Computed values

Compound & Symmetry & System & Theory & Remark & Result \\
\hline
monoclinic ZnCdSe4 & P21/c, #14 & - & GGA-PBEsol & - & calculated energy gap 0.59 eV \\
tetragonal CaNiO & P42/mmc, #131 & on the lattice of CaNiN & LDA & doubtful: a control may not isolate what it is meant to, or may not be quite as described & elastic tensor component C13 46.73 GPa \\
HfTiNi2Ge4 & P4mm & - & HSE & - & ΔH_f -0.49 eV atom⁻¹ \\
Ti5Pt4NiGe5 & R3m & at 6 GPa & AM05 & - & calculated energy gap 0.83 eV \\